{"compound": "4H-SiC", "space_group": "#186", "system": "complex of Cl replacing C and interstitial C, hexagonal C site, spin moment 0 μB in charge state +1 and 1 μB in charge state 0, metastable in charge state +1", "method": "r2SCAN", "remark": "it has rearranged away from the named sites; such values missed their lab check", "relaxation energy in charge state +1, from the equilibrium geometry of charge state 0 [eV]": 0.47, "SHR in charge state +1, from the geometry of charge state 0": 7.4, "accepting-mode phonon energy ħΩ for charge state +1, along the +1/0 configuration coordinate [meV]": 57, "relaxation energy in charge state 0, from the equilibrium geometry of charge state +1 [eV]": 0.47, "SHR in charge state 0, from the geometry of charge state +1": 7.1, "accepting-mode phonon energy ħΩ for charge state 0, along the +1/0 configuration coordinate [meV]": 59}
{"compound": "aqueous conversion of [Bi(C10H12N2O8)(H2O)2]⁻ (dodecahedral, singlet, ligand bound by 2 amine N and 4 carboxyl O) to [Bi(C10H12N2O8)]⁻ (octahedral, singlet, ligand bound by 2 amine N and 4 carboxyl O)", "system": "balanced by liquid water; ligand, in any protonation state: ethylenediaminetetraacetate", "method": "ωB97M-V/SMD//B3LYP-D4 with no outer waters", "remark": "not checked against measurements", "standard-state Gibbs free energy change (25 °C) [kJ/mol]": -14.4}
{"compound": "aqueous equilibrium [Sb(OH)3] + Br⁻ + H⁺ ⇌ [SbBr(OH)2(H2O)]", "method": "DLPNO-CCSD(T)/CBS//B3LYP-D4 plus ωB97M-V/SMD solvation with no outer waters and a literature proton hydration energy", "remark": "not checked against measurements, and ωB97M-V/SMD's mean absolute error on binding constants is 9.3 log units", "decimal logarithm of the equilibrium constant K at 25 °C": 4.0}
{"compound": "single W atom adsorbed on clean AlN(10-10)", "method": "r2SCAN+rVV10", "remark": "this method missed its lab check on barriers; assumes that the spin changes freely along the path", "adatom migration barrier for hopping in the second most favorable direction [eV]": 2.046}
{"compound": "dissociation of adsorbed SiH3CH3 into adsorbed CH3 and SiH3 on Ni/Si-terminated NiSi(111) with 0.6 1,4-diisopropyl-1,4-diazabutadiene (iPr-dad) per nm² already adsorbed", "system": "1.54 nm² cell, iPr-dad: 1,4-diisopropyl-1,4-diazabutadiene", "method": "RPBE//rev-vdW-DF2", "remark": "not checked against measurements; an adsorbed state may be short-lived", "ΔE_rxn (species adsorbed separately) [eV]": -1.10}
{"compound": "an adatom of Ni on the Se face on free-standing monolayer MoSSe (Janus 2H)", "method": "r2SCAN+rVV10", "remark": "not checked against measurements", "binding energy of the free neutral atom to the sheet (positive if bound) [eV]": 2.74}
{"compound": "GaAl3P4", "space_group": "P-43m", "system": "interstitial Fe, an ordered alloy", "method": "HSE06", "remark": "a lower state may be missing; less sure for a partly filled d or f shell; this method missed its lab check", "transition level ε(+1/+2) measured from the VBM [eV]": 0.64, "transition level ε(+1/+2) measured down from the CBM [eV]": 1.67, "transition level ε(0/+1) measured from the VBM [eV]": 1.92, "transition level ε(0/+1) measured down from the CBM [eV]": 0.38}
{"compound": "isolated Sn adatom at the A-type step (square microfacet) of Ag(111)", "method": "r2SCAN+rVV10", "remark": "this method missed its lab check on barriers", "migration barrier on the upper terrace, by hopping [eV]": 0.061, "activation energy for adatom hopping along the foot of the step [eV]": 0.304, "barrier for adatom descent by rolling over the step edge, from the upper-edge site [eV]": 0.511, "additional step-edge barrier for hopping down, taken as descent saddle energy minus terrace saddle energy [eV]": 0.444, "downhill exchange barrier at the step, from the upper edge [eV]": 0.028, "ESB for descent by exchange (descent transition state relative to terrace transition state) [eV]": -0.040}
{"compound": "bare MgO(100)", "system": "one impact of a neutral 50 eV Ar atom, incident along the normal, aimed at a point 0.1 Å from the highest Mg atom, on a line that passes 0.10 Å from Mg at the top and 0.09 Å from O 2.1 Å below the top, slab at 0 K, depths below the host's highest atom, negative above it", "method": "r2SCAN molecular dynamics", "remark": "one trajectory, not a mean", "kinetic energy of the impinging particle at a simulation time of 28 fs [eV]": 1.29, "kinetic energy of the impinging particle at a simulation time of 69.4 fs [eV]": 0.65, "kinetic energy of the impinging particle at a simulation time of 112.9 fs [eV]": 2.67, "kinetic energy of the impinging particle at a simulation time of 148.3 fs [eV]": 3.17, "kinetic energy of the impinging particle at a simulation time of 165.2 fs [eV]": 3.18, "kinetic energy of the impinging particle at a simulation time of 200.7 fs [eV]": 3.09}
{"compound": "zinc-blende Si0.5Ge0.5", "space_group": "#216", "system": "Zn replacing Si, an ordered alloy, charge 0, spin 1, about C3v symmetry, nucleus: Ge with 4 Si at 2.40 to 2.41 Å, 3.91 Å from the atom with the most spin, mean of 6 alike", "method": "HSE06", "remark": "probably depends on the cell's size; the isotropic part lacks core polarization", "⁷³Ge hyperfine principal value A1 (ordered by increasing magnitude) [MHz]": -0.02, "⁷³Ge A-tensor principal component (second largest in magnitude) [MHz]": -0.15, "largest-magnitude principal value of the ⁷³Ge hyperfine tensor [MHz]": -2.96}
{"compound": "bulk NiF2", "space_group": "P42/mnm", "system": "etch reaction NiF2(s) + 2 HI(g) → NiI2(g) + 2 HF(g)", "method": "rev-vdW-DF2//r2SCAN+rVV10", "remark": "only r2SCAN+rVV10 has a lab check's verdict", "total reaction energy per atom removed [eV]": 0.78}
{"compound": "3R-MoS2", "space_group": "R3m", "system": "Ca on Mo's site", "method": "DD-RSH-CAM", "remark": "a charge may not be stable", "transition level ε(-3/-2) measured from the VBM [eV]": 1.29, "transition level ε(-3/-2) measured down from the CBM [eV]": 0.03}
{"compound": "bare (111)-oriented Rh", "system": "band of the antisymmetric Si-C stretch of CH3 bonded to Si (mixed with the rock of CH3 bonded to Si; 2 modes per cell) at the reacting site after the step SiMe3(NMe2) → SiMe3* + NMe2*, 1.0 nm² supercell", "method": "r2SCAN+rVV10", "remark": "the product may have lower forms", "average length of the bonds undergoing the stretching vibration [Å]": 1.892, "interatomic force constant along the bond axis, from the Cartesian Hessian [eV/Å²]": 12.7, "band composition (share of the assigned motion) [%]": 56}
{"compound": "rhenium in place of an tantalum atom in amorphous Ta50N32O18", "system": "mean of the per-site values", "method": "r2SCAN", "remark": "not checked against measurements; a learned potential made the glass; only 2 sites gave a value; sites were chosen for an easy hop of the host's atom", "binding energy to a neighboring Ta vacancy (positive = attractive) [eV]": -0.02, "ΔQ relative to Ta self-diffusion (ΔEm − Eb, vacancy mechanism, Eb > 0 for attraction) [eV]": 0.71}
{"compound": "amorphous InGaO_x (In/Ga = 1/2)", "system": "In atom (bonded to 5 O; 3.19 Å from the defect) at an O vacancy holding one H (charge +1; as H on metal; the missing O was bonded to 1 In and 2 Ga; nearest metals Ga at 1.7 Å, In at 2.2 Å, Ga at 2.4 Å, In at 3.2 Å and Ga at 3.6 Å)", "method": "r2SCAN", "remark": "such values missed their lab check, which had only other elements; a learned potential made the glass", "quadrupole coupling constant C_Q of ¹¹⁵In [MHz]": -299, "η (EFG)": 0.35}
{"compound": "Nb3Al", "space_group": "Pm-3n", "system": "free-standing 0.64 nm thick (111) film, 9 atomic layers, both faces Al-terminated, 300 K, current along [10-1]", "method": "PBEsol + non-self-consistent spin-orbit coupling on rescaled r2SCAN geometries", "remark": "not checked against measurements", "width-normalised Sharvin conductance GSh/W [G₀/nm]": 3.60, "Sharvin conductance per unit area [×10¹⁵ S/m²]": 0.441, "conductance per unit cross section relative to bulk in the ballistic limit": 0.471, "σ/σ_bulk (same constant τ)": 0.368}
{"compound": "gas-phase reaction Ru(EtCp)(dmpd) + Si(NH2)4 → Ru(EtCp)(NH2) + Si(NH2)3(CH(C(CH2)(CH3))2)", "system": "second reactant: a molecular model of an amino group; surface modeled: silicon nitride; dmpd: 2,4-dimethylpentadienyl", "method": "transition-state theory with Eckart tunneling on r2SCAN-D4//ωB97X-D3(BJ)", "remark": "not checked against measurements; another of the model's groups binds in the highest saddle, which may lie too low", "log10(k∞/cm³ molecule⁻¹ s⁻¹) at 100 °C": -48.4, "log10(k∞/cm³ molecule⁻¹ s⁻¹) at 200 °C": -41.3, "log10(k∞/cm³ molecule⁻¹ s⁻¹) at 300 °C": -37.0, "log10(k∞/cm³ molecule⁻¹ s⁻¹) at 400 °C": -34.0}
{"compound": "Co(CH2CCH2)(CO)2* → Co(CH2CCH2)(CO)* + CO* on Co(0001)", "method": "optB88-vdW//rev-vdW-DF2", "remark": "this method puts whole depositions too far uphill", "ΔE_rxn (species adsorbed separately) [eV]": -0.28}
{"compound": "amorphous InGaO_x (In/Ga = 1/5)", "system": "Ga atom (bonded to 5 O at 1.86 to 2.02 Å) (the 3rd highest in coupling of 3 such), quenched sample no. 7, free of defects", "method": "r2SCAN with semicore states", "remark": "such values missed their lab check; a learned potential made the glass", "gallium-71 quadrupolar coupling C_Q [MHz]": -16.5}
{"compound": "6-atom Zn cluster on the bare InP(110) surface", "system": "lowest-energy geometry found, no chemical reaction with the support", "method": "PBEsol", "remark": "the same calculation in r2SCAN+rVV10 missed its lab check; the intact adatom is only metastable", "Eb/n relative to isolated adatoms (positive = attractive) [eV]": 0.09, "adatom detachment energy (one atom, final state an isolated adatom) [eV]": 0.24}
{"compound": "amorphous In-Zn oxide (In:Zn = 1:2)", "system": "Zn atom (bonded to 4 O; 3.64 Å from the defect) at interstitial H (charge -1; as a hydroxyl; nearest metals Zn at 2.2 Å, Zn at 2.2 Å, Zn at 2.6 Å, In at 2.7 Å and In at 2.9 Å)", "method": "HSE06 on r2SCAN geometries", "remark": "such values missed their lab check; a learned potential made the glass; it may ionize in a larger cell; metals trap two of the electrons, and in HSE06 such forms are almost never as stable as charge +1", "nuclear quadrupole coupling constant C_Q of ⁶⁷Zn [MHz]": 16.2}
{"compound": "β-Si3N4(0001) with 6.0 NH2/nm² and 6.0 NH/nm²", "system": "band of the antisymmetric N-H stretch of weakly hydrogen-bonded NH2 bonded to Hf and Si (the higher in wavenumber of 2 such; one mode per cell) at the reacting site after the step N-HfCl2(NH2)* + NH3 → N-HfCl(NH2)2* + HCl (earlier: HfCl4 binds at N-H and loses Cl as HCl, then NH3 replaces the grafted group's Cl with NH2, releasing HCl), 1.5 nm² supercell", "method": "r2SCAN+rVV10", "remark": "such values missed their lab check in r2SCAN+rVV10; the product may have lower forms", "harmonic vibrational wavenumber ν̃ [cm^-1]": 3597, "harmonic wavenumber with deuterium substituted for hydrogen [cm^-1]": 2653}
{"compound": "clean GaAs(110) surface after uptake of 3.0 Cl atoms/nm²", "system": "reaction 1/2 Cl2(g) → Cl(surface), surface unit cell of 1.35 nm²", "method": "HSE06//r2SCAN+rVV10", "remark": "r2SCAN+rVV10 missed its lab check on metals; a rebuilt layer, which a real surface needn't reach", "average ΔE of reaction over the coverage range from zero to the present coverage [eV]": -1.80, "mean ΔE_rxn from 1.5 nm⁻² up to this coverage [eV]": -2.12}
{"compound": "the reaction Si2H6* → SiH3SiH2* + H* on Ru/Si-terminated CsCl-type RuSi(110) precovered with 6.2 CO per nm²", "system": "0.97 nm² cell", "method": "optB88-vdW//rev-vdW-DF2", "remark": "the same calculation in rev-vdW-DF2 missed its lab check on clean surfaces' barriers; the saddle has no imaginary mode on a rigid slab; the top lies below the separated reactants or products", "ETS − E(separately adsorbed products) [eV]": 0.81}
{"compound": "aqueous SiF3-NHCH3 + H3PO4 reaction (Si–N cleavage, SiCN cluster model)", "system": "extra explicit waters: 3, etchant: 1 M, mechanism: associative", "method": "ωB97M-V/SMD//B3LYP-D4", "remark": "this method missed its lab check", "free energy of the adduct INT4 relative to the isolated reactants at 25 °C [kJ/mol]": -62.1, "Gibbs free energy of the fifth transition state (Si–N bond cleavage) relative to the separated reactants at 25 °C [kJ/mol]": -0.9, "Gibbs free energy change from the separated reactants to the product complex at 25 °C [kJ/mol]": -93.5}
{"compound": "a-InGaZnO (In:Ga:Zn = 2:1:3)", "system": "O atom (bonded to 2 In and 2 Zn at 1.88 to 2.16 Å), quenched sample no. 6, free of defects", "method": "r2SCAN with semicore states", "remark": "such values missed their lab check; a learned potential made the glass", "electric quadrupole coupling constant C_Q of the O-17 nucleus [MHz]": 0.81}
{"compound": "Si", "system": "complex of a substitutional S impurity and a substitutional S impurity, ground-state structure at each charge state q", "method": "HSE06", "defect relaxation volume in charge state +1 at EF = E_VBM [Å3]": -0.4, "relaxation volume in charge state +1 with the Fermi level at the conduction band minimum [Å3]": -3.3, "sensitivity of the defect formation energy to biaxial tensile strain in the (001) plane, charge state +1, electron chemical potential at the VBM [meV/%]": 3, "dE_f/dε for uniaxial stress ∥ [110] (ε > 0 in tension, q = +1, EF = E_VBM, min. over orientations) [meV/%]": -46, "max ∂E_form/∂ε for [110] uniaxial stress, tension positive, maximum taken over orientations, charge state q = +1, εF = VBM [meV/%]": 49}
{"compound": "silicon dangling bond with two O back-bonds and one Si back-bond near the SiO2/Si(110) interface", "system": "1.4 Å into the amorphous SiO2 from interface 1, total charge 0, reaction: Si-F + H2O → Si-OH + HF", "method": "HSE06", "remark": "one path at one site in one model; the products have a lower arrangement; not checked against measurements", "energy of reaction (final minus initial state) [eV]": 1.10}
{"compound": "amorphous GaZnO_x (Ga/Zn = 2/1)", "system": "O atom (bonded to 3 Ga at 1.85 to 2.08 Å), quenched sample no. 3, free of defects", "method": "LAK on r2SCAN geometries", "remark": "such values missed their lab check; a learned potential made the glass", "electric quadrupole coupling constant C_Q of the O-17 nucleus [MHz]": 5.46}
{"compound": "otherwise clean Ge(001)-2×1", "system": "reaction SiH2Cl* → SiH2* + Cl* (decomposition of an adsorbed fragment; the group's Cl moves to a surface Ge atom that is three or more bonds from its site, and its Si atom bonds to a surface Ge atom that is two bonds from its site) at the two atoms of one dimer (Ge-SiH2Cl and Ge-Cl), 2.56 nm² cell", "method": "HSE06-D3(BJ)//r2SCAN+rVV10", "remark": "not checked against measurements; the reference surface relaxed to a lower form", "E_rxn to the product, at the best site located [eV]": 0.08}
{"compound": "gallium on the arsenic site near the interface of Al2O3 on cation-terminated In0.5Ga0.5As(001)", "system": "0.7 Å into the In0.5Ga0.5As from interface 2, the lower cation-terminated (001) face of In0.5Ga0.5As against Al2O3, at a site bonded to 2 Ga + 2 In, Fermi level at the VBM of In0.5Ga0.5As, against α-Ga and grey As", "method": "r2SCAN", "remark": "one site in one model; its depth differs with its charge; not checked against measurements", "formation energy for a defect charge of -1 [eV]": 2.03, "formation energy for a defect charge of -2 [eV]": 2.58}
{"compound": "initially clean anatase TiO2(001) after substitution of 5.5 O atoms per nm², each by 2 Cl", "system": "reaction O(surface) + Cl2(g) → 2 Cl(surface) + 1/2 O2(g), surface unit cell of 1.28 nm²", "method": "RPBE//r2SCAN+rVV10", "remark": "not checked against measurements; a rebuilt layer, which a real surface needn't reach; the starting surface has a lower form", "average ΔE of reaction over the coverage range from zero to the present coverage [eV]": -0.23}